[HSE06 with spin–orbit coupling] CdMgSe2 (R3m), p-type carriers: Seebeck coefficient at 900 K (doping 1e+18 per cm³) = 674 μV/K, Seebeck coefficient at 900 K (doping 1e+19 per cm³) = 477 μV/K, Seebeck coefficient at 900 K (doping 1e+20 per cm³) = 286 μV/K, Seebeck coefficient at 900 K (doping 1e+21 per cm³) = 130 μV/K
[r2SCAN with spin–orbit coupling] InAgBaSe3 (P21/m), conduction-band electrons (remark: The undoped crystal's own electrons and holes change the coefficient by 10 μV/K or more up to 10¹⁸ per cm³ at 900 K, and the second set's often at heavier doping and lower temperature too. Those values hang on the gap, and on giving electrons and holes the same relaxation time. r2SCAN usually makes a gap too narrow. HSE06 gives these bands a gap of 1.30 eV): Seebeck coefficient at 900 K (doping 1e+18 per cm³) = -504 μV/K, Seebeck coefficient at 900 K (doping 1e+19 per cm³) = -339 μV/K, Seebeck coefficient at 900 K (doping 1e+20 per cm³) = -197 μV/K, Seebeck coefficient at 900 K (doping 1e+21 per cm³) = -100 μV/K
[r2SCAN with spin–orbit coupling] CuPSe (Pnma), conduction-band electrons (remark: The undoped crystal's own electrons and holes change the coefficient by 10 μV/K or more up to 10²¹ per cm³ at 300 K, up to 10²¹ at 600 K and up to 10²¹ at 900 K, and the second set's often at heavier doping and lower temperature too. Those values hang on the overlap, and on giving electrons and holes the same relaxation time. r2SCAN can close a real gap): Seebeck coefficient at 900 K (doping 1e+18 per cm³) = -19 μV/K, Seebeck coefficient at 900 K (doping 1e+19 per cm³) = -20 μV/K, Seebeck coefficient at 900 K (doping 1e+20 per cm³) = -24 μV/K, Seebeck coefficient at 900 K (doping 1e+21 per cm³) = -47 μV/K
[HSE06 with spin–orbit coupling] BaMg5Si3 (Cmcm), electrons: Seebeck coefficient at 900 K (doping 1e+18 per cm³) = -8 μV/K, Seebeck coefficient at 900 K (doping 1e+19 per cm³) = -24 μV/K, Seebeck coefficient at 900 K (doping 1e+20 per cm³) = -129 μV/K, Seebeck coefficient at 900 K (doping 1e+21 per cm³) = -79 μV/K
[HSE06 with spin–orbit coupling] 2-manganese tetraphosphide, conduction-band electrons: Seebeck coefficient at 900 K (doping 1e+18 per cm³) = -729 μV/K, Seebeck coefficient at 900 K (doping 1e+19 per cm³) = -532 μV/K, Seebeck coefficient at 900 K (doping 1e+20 per cm³) = -340 μV/K, Seebeck coefficient at 900 K (doping 1e+21 per cm³) = -178 μV/K
[HSE06 with spin–orbit coupling] InSe2 (C2/m), conduction-band electrons: Seebeck coefficient at 900 K (doping 1e+18 per cm³) = -463 μV/K, Seebeck coefficient at 900 K (doping 1e+19 per cm³) = -310 μV/K, Seebeck coefficient at 900 K (doping 1e+20 per cm³) = -184 μV/K, Seebeck coefficient at 900 K (doping 1e+21 per cm³) = -100 μV/K
[HSE06 with spin–orbit coupling] Au2SrF8 (I422), p-type carriers (remark: The holes are so heavy that they may hop rather than move in bands, which the calculation assumes): Seebeck coefficient at 900 K (doping 1e+18 per cm³) = 870 μV/K, Seebeck coefficient at 900 K (doping 1e+19 per cm³) = 671 μV/K, Seebeck coefficient at 900 K (doping 1e+20 per cm³) = 473 μV/K, Seebeck coefficient at 900 K (doping 1e+21 per cm³) = 272 μV/K
[HSE06 with spin–orbit coupling] Zr2N2Se (P63/mmc), conduction-band electrons: Seebeck coefficient at 900 K (doping 1e+18 per cm³) = -581 μV/K, Seebeck coefficient at 900 K (doping 1e+19 per cm³) = -388 μV/K, Seebeck coefficient at 900 K (doping 1e+20 per cm³) = -199 μV/K, Seebeck coefficient at 900 K (doping 1e+21 per cm³) = -66 μV/K
[HSE06 with spin–orbit coupling] orthorhombic palladium diselenide, p-type carriers: Seebeck coefficient at 900 K (doping 1e+18 per cm³) = -20 μV/K, Seebeck coefficient at 900 K (doping 1e+19 per cm³) = 285 μV/K, Seebeck coefficient at 900 K (doping 1e+20 per cm³) = 232 μV/K, Seebeck coefficient at 900 K (doping 1e+21 per cm³) = 68 μV/K
[r2SCAN with spin–orbit coupling] Tl6TeO12 (R-3), p-type carriers (remark: The undoped crystal's own electrons and holes change the coefficient by 10 μV/K or more up to 10²⁰ per cm³ at 300 K, up to 10²¹ at 600 K and up to 10²¹ at 900 K, and the second set's often at heavier doping and lower temperature too. Those values, of which some even have their sign reversed, hang on the gap, and on giving electrons and holes the same relaxation time. r2SCAN usually makes a gap too narrow. HSE06 gives these bands a gap of 0.81 eV; The holes are so heavy that they may hop rather than move in bands, which the calculation assumes): Seebeck coefficient at 900 K (doping 1e+18 per cm³) = -94 μV/K, Seebeck coefficient at 900 K (doping 1e+19 per cm³) = -95 μV/K, Seebeck coefficient at 900 K (doping 1e+20 per cm³) = -101 μV/K, Seebeck coefficient at 900 K (doping 1e+21 per cm³) = 34 μV/K
[r2SCAN with spin–orbit coupling] InZnAgTe3 (Cm), conduction-band electrons (remark: The undoped crystal's own electrons and holes change the coefficient by 10 μV/K or more up to 10¹⁸ per cm³ at 900 K, and the second set's often at heavier doping and lower temperature too. Those values hang on the gap, and on giving electrons and holes the same relaxation time. r2SCAN usually makes a gap too narrow. HSE06 gives these bands a gap of 0.87 eV): Seebeck coefficient at 900 K (doping 1e+18 per cm³) = -256 μV/K, Seebeck coefficient at 900 K (doping 1e+19 per cm³) = -202 μV/K, Seebeck coefficient at 900 K (doping 1e+20 per cm³) = -138 μV/K
[r2SCAN with spin–orbit coupling] Hf2ZrNi4Sb4 (I-42m), holes (remark: The undoped crystal's own electrons and holes change the coefficient by 10 μV/K or more up to 10¹⁸ per cm³ at 600 K and up to 10¹⁹ at 900 K, and the second set's often at heavier doping and lower temperature too. Those values, of which some even have their sign reversed, hang on the gap, and on giving electrons and holes the same relaxation time. HSE06 gives these bands a gap of 0.87 eV): Seebeck coefficient at 900 K (doping 1e+18 per cm³) = -37 μV/K, Seebeck coefficient at 900 K (doping 1e+19 per cm³) = 400 μV/K, Seebeck coefficient at 900 K (doping 1e+20 per cm³) = 371 μV/K, Seebeck coefficient at 900 K (doping 1e+21 per cm³) = 182 μV/K
[r2SCAN with spin–orbit coupling] PaCl5 (C2/c), electrons (remark: The electrons are so heavy that they may hop rather than move in bands, which the calculation assumes): Seebeck coefficient at 900 K (doping 1e+18 per cm³) = -814 μV/K, Seebeck coefficient at 900 K (doping 1e+19 per cm³) = -615 μV/K, Seebeck coefficient at 900 K (doping 1e+20 per cm³) = -416 μV/K, Seebeck coefficient at 900 K (doping 1e+21 per cm³) = -214 μV/K
[r2SCAN with spin–orbit coupling] Ca6Ge2O (Fm-3m), conduction-band electrons (remark: The undoped crystal's own electrons and holes change the coefficient by 10 μV/K or more up to 10¹⁸ per cm³ at 600 K and up to 10¹⁹ at 900 K, and the second set's often at heavier doping and lower temperature too. Those values hang on the gap, and on giving electrons and holes the same relaxation time. r2SCAN usually makes a gap too narrow. HSE06 gives these bands a gap of 0.79 eV): Seebeck coefficient at 900 K (doping 1e+18 per cm³) = -267 μV/K, Seebeck coefficient at 900 K (doping 1e+19 per cm³) = -274 μV/K, Seebeck coefficient at 900 K (doping 1e+20 per cm³) = -167 μV/K, Seebeck coefficient at 900 K (doping 1e+21 per cm³) = -96 μV/K
[HSE06 with spin–orbit coupling] InMg2BiO6 (R3), p-type carriers: Seebeck coefficient at 900 K (doping 1e+18 per cm³) = 882 μV/K, Seebeck coefficient at 900 K (doping 1e+19 per cm³) = 684 μV/K, Seebeck coefficient at 900 K (doping 1e+20 per cm³) = 486 μV/K, Seebeck coefficient at 900 K (doping 1e+21 per cm³) = 288 μV/K
[r2SCAN with spin–orbit coupling] antiperovskite Sr3SbN, conduction-band electrons (remark: The undoped crystal's own electrons and holes change the coefficient by 10 μV/K or more up to 10¹⁸ per cm³ at 600 K and up to 10¹⁹ at 900 K, and the second set's often at heavier doping and lower temperature too. Those values hang on the gap, and on giving electrons and holes the same relaxation time. r2SCAN usually makes a gap too narrow. HSE06 gives these bands a gap of 0.86 eV): Seebeck coefficient at 900 K (doping 1e+18 per cm³) = -158 μV/K, Seebeck coefficient at 900 K (doping 1e+19 per cm³) = -318 μV/K, Seebeck coefficient at 900 K (doping 1e+20 per cm³) = -178 μV/K
[HSE06 with spin–orbit coupling] ZnCdTe2 (P-4m2), conduction-band electrons: Seebeck coefficient at 900 K (doping 1e+18 per cm³) = -362 μV/K, Seebeck coefficient at 900 K (doping 1e+19 per cm³) = -180 μV/K, Seebeck coefficient at 900 K (doping 1e+20 per cm³) = -78 μV/K
[HSE06] DyNaSe2 (R-3m), conduction-band electrons: Seebeck coefficient at 900 K (doping 1e+18 per cm³) = -665 μV/K, Seebeck coefficient at 900 K (doping 1e+19 per cm³) = -468 μV/K, Seebeck coefficient at 900 K (doping 1e+20 per cm³) = -273 μV/K, Seebeck coefficient at 900 K (doping 1e+21 per cm³) = -110 μV/K
[HSE06 with spin–orbit coupling] Sc2Pt2O7 (Fd-3m), conduction-band electrons: Seebeck coefficient at 900 K (doping 1e+18 per cm³) = -694 μV/K, Seebeck coefficient at 900 K (doping 1e+19 per cm³) = -495 μV/K, Seebeck coefficient at 900 K (doping 1e+20 per cm³) = -300 μV/K, Seebeck coefficient at 900 K (doping 1e+21 per cm³) = -122 μV/K
[r2SCAN with spin–orbit coupling] lithium trihydrogen selenite (Li(H2SeO3)(HSeO3)) (Pc), p-type carriers: Seebeck coefficient at 900 K (doping 1e+18 per cm³) = 776 μV/K, Seebeck coefficient at 900 K (doping 1e+19 per cm³) = 578 μV/K, Seebeck coefficient at 900 K (doping 1e+20 per cm³) = 379 μV/K, Seebeck coefficient at 900 K (doping 1e+21 per cm³) = 184 μV/K
[r2SCAN with spin–orbit coupling] MgAg2GeS4 (Pmn21), conduction-band electrons: Seebeck coefficient at 900 K (doping 1e+18 per cm³) = -467 μV/K, Seebeck coefficient at 900 K (doping 1e+19 per cm³) = -274 μV/K, Seebeck coefficient at 900 K (doping 1e+20 per cm³) = -120 μV/K
[HSE06 with spin–orbit coupling] FeSn2C6N6 (P-3), conduction-band electrons: Seebeck coefficient at 900 K (doping 1e+18 per cm³) = -802 μV/K, Seebeck coefficient at 900 K (doping 1e+19 per cm³) = -604 μV/K, Seebeck coefficient at 900 K (doping 1e+20 per cm³) = -406 μV/K, Seebeck coefficient at 900 K (doping 1e+21 per cm³) = -212 μV/K
[r2SCAN with spin–orbit coupling] Cu2P7 (C2/m), holes (remark: The undoped crystal's own electrons and holes change the coefficient by 10 μV/K or more up to 10¹⁸ per cm³ at 900 K, and the second set's often at heavier doping and lower temperature too. Those values hang on the gap, and on giving electrons and holes the same relaxation time. r2SCAN usually makes a gap too narrow. HSE06 gives these bands a gap of 1.29 eV): Seebeck coefficient at 900 K (doping 1e+18 per cm³) = 310 μV/K, Seebeck coefficient at 900 K (doping 1e+19 per cm³) = 402 μV/K, Seebeck coefficient at 900 K (doping 1e+20 per cm³) = 228 μV/K, Seebeck coefficient at 900 K (doping 1e+21 per cm³) = 104 μV/K
[r2SCAN with spin–orbit coupling] defect chalcopyrite mercury indium selenide, conduction-band electrons: Seebeck coefficient at 900 K (doping 1e+18 per cm³) = -375 μV/K, Seebeck coefficient at 900 K (doping 1e+19 per cm³) = -193 μV/K, Seebeck coefficient at 900 K (doping 1e+20 per cm³) = -71 μV/K